First-principles data

* Cu4Hg2SiGeS8 in Pm: DFT (PBEsol) V/N 19.1 Å3/atom
* Sc2In3YN6 in C2/m, #12: PET-OMAD-S (machine-learned potential) lowest zone-center optical phonon frequency (negative if imaginary) 104.9 cm^-1, isotropic average of the lattice thermal conductivity tensor at 300 K 7.033 W/(m·K), average lattice thermal conductivity of the isotopically pure crystal at 300 K 7.036 W/(m·K)
* SnFBr in C2/m, #12, pressure: 4 GPa: DFT-LDA computed band gap 1.59 eV
* Cu5Ag in F-43m, #216: hybrid DFT (HSE06) bulk modulus B_0 109 GPa
* MgHg3S2Te2 in Pm, #6, +1.6% biaxial strain in (001), no Poisson relaxation: DFT (r2SCAN) (remark: doubtful: the gap is so narrow that the bands may be crossed or inverted) computed smallest direct gap 0.032 eV
* zinc aluminum selenide in I-42m, #121: DFT-LDA computed band gap 1.87 eV [experimental value: ZnAl2Se4 (I-4): band gap 3.68 eV (single crystal, 10 K, direct, from A exciton series limit, E||c, excitonic reflection spectra)]
* Pb3MgSnS5 in R3m, #160: DFT (r2SCAN) electron effective mass 0.28 m0
* Mg4IrAgGe2 in P-6m2, #187: MACE-MPA-0 (machine-learned potential) bulk modulus B_0 73 GPa